First-principles data

With MACE-MPA-0 (machine-learned potential), we obtain for orthorhombic Sb$_3$Al$_2$P$_3$As$_2$ [Imm2] a V/N of 27 Å³ per atom.

With r²SCAN, we obtain for orthorhombic Al$_5$PAsSb$_3$ [Imm2] (under 1 GPa pressure) (remark: doubtful) an ε(0) of 11.

With PBEsol, we obtain for K2InBiBr6 [R3] an average high-frequency dielectric constant of 4.882 and a n$_{avg}$ (long-wavelength limit, mean over directions) of 2.209.

Calculations on C54 TiGe2 [Fddd] (-1% biaxial strain in the (001) plane) with PET-MAD-S 1.6 (machine-learned potential) yield a lowest zone-centre optic mode frequency (negative when imaginary) of 81.20 1/cm.